Calculated properties

Calculations on WMoTe2Se2 (space group P3m1) with r2SCAN+rVV10 yield an ab-plane hole mass of 0.77 m_e. With r2SCAN, we obtain for ScSi₄B₁₈C (space group C2/m) an effective hole mass mh parallel to [101] of 0.48 m_e, a hole mass along the b-axis of 1.0 m_e and a hole band mass in a direction inclined at 22° to [001] of 1.6 m_e. With r2SCAN, we obtain for YNb₂O₅N (space group P1) a hole effective mass at 13° from [110] of 3.0 m_e, a hole effective mass at 18° from [11̄0] of 10 m_e and a mh* (7° from c*) of 47 m_e. Calculations on LaBiO2S (space group P3m1) with r2SCAN yield an ab-plane hole mass of 2.5 m_e and a mh* along c of 0.56 m_e. With r2SCAN, we obtain for CuPS₃ (space group C2/m) a mh* (4° from a*) of 1.4 m_e, a hole band mass in a direction inclined at 4° to [001] of 2.0 m_e and a hole mass along the b-axis of 4.2 m_e. Calculations on IrSiSe (space group P2₁/c) with r2SCAN yield a hole mass along the b-axis of 0.30 m_e, a hole band mass in a direction inclined at 8° to [001] of 0.31 m_e and a mh* (8° from a*) of 1.6 m_e. Calculations on SrPH (space group R3m) with r2SCAN yield an ab-plane hole mass of 0.50 m_e and a mh* along c of 0.56 m_e. With r2SCAN, we obtain for NbO(AsO₄) (space group P4/n) an ab-plane hole mass of 4.7 m_e and a mh* along c of 1.7 m_e. Calculations on BaSrSiS₄ (space group P2₁/m) with r2SCAN+rVV10 yield a hole mass along the b-axis of 0.46 m_e, an effective hole mass mh parallel to [101] of 4.5 m_e and a hole effective mass at 17° from [101̄] of 19 m_e. With r2SCAN, we obtain for CsLiNpO₃ (space group Cmcm) a mh* along c of 7.7 m_e and a mh* (∥ a) of 9.5 m_e. With r2SCAN+rVV10, we obtain for RbBiSiS₄ (space group P2₁/c) a hole mass along the b-axis of 1.3 m_e, a mh* (17° from a*) of 3.6 m_e and a hole band mass in a direction inclined at 17° to [001] of 6.7 m_e. With r2SCAN, we obtain for LiTi(CO₃)(PO₄) (space group P2₁) a hole mass along the b-axis of 13 m_e, an effective mass of holes at 13° to the a-axis of 25 m_e and a mh* (13° from c*) of 37 m_e. Calculations on La₃MnAlSe₇ (space group P6₃) with r2SCAN+rVV10 yield an ab-plane hole mass of 2.0 m_e and a mh* along c of 3.2 m_e. With r2SCAN, we obtain for CsKBeH4 (space group Cmcm) a mh* (∥ a) of 0.83 m_e, a mh* along c of 1.8 m_e and a hole mass along the b-axis of 5.1 m_e. Calculations on TbH₂I (space group R3̄m) with r2SCAN+rVV10 yield an ab-plane hole mass of 0.29 m_e and a mh* along c of 5.8 m_e. With r2SCAN, we obtain for GdYF6 (space group P-6) an ab-plane hole mass of 19 m_e and a mh* along c of 6.9 m_e. Calculations on silicon dioxide (SiO₂) (space group C2/c) with r2SCAN yield a mh* (14° from a*) of 3.6 m_e, a hole mass along the b-axis of 9.3 m_e and a hole band mass in a direction inclined at 14° to [001] of 13 m_e. Calculations on ZnVO(PO₄) (space group C2/c) with r2SCAN+U yield a mh* along c of 1.2 m_e. With r2SCAN, we obtain for zinc metatitanate (ZnTiO₃) (space group R3̄c) an ab-plane hole mass of 1.6 m_e and a mh* along c of 2.7 m_e. With r2SCAN+rVV10, we obtain for KNa₂RuCl₆ (space group R3) an ab-plane hole mass of 9.9 m_e and a mh* along c of 7.0 m_e. With r2SCAN+rVV10, we obtain for RbNpPo₂ (space group R3̄m) an ab-plane hole mass of 0.43 m_e and a mh* along c of 6.6 m_e. Calculations on Cs₂NaLiSe₂ (space group Ibam) with r2SCAN+rVV10 yield a mh* along c of 1.3 m_e, a mh* (∥ a) of 1.4 m_e and a hole mass along the b-axis of 4.0 m_e. With r2SCAN, we obtain for CsLiGd₂O₄ (space group Cmcm) a mh* along c of 3.4 m_e, a mh* (∥ a) of 4.8 m_e and a hole mass along the b-axis of 31 m_e. With r2SCAN, we obtain for Ba4Bi2O9 (space group P-1) a mh* (14° from a*) of 7.6 m_e, a hole effective mass at 20° from [011] of 14 m_e and a hole effective mass mh* at 14° from [010] of 16 m_e.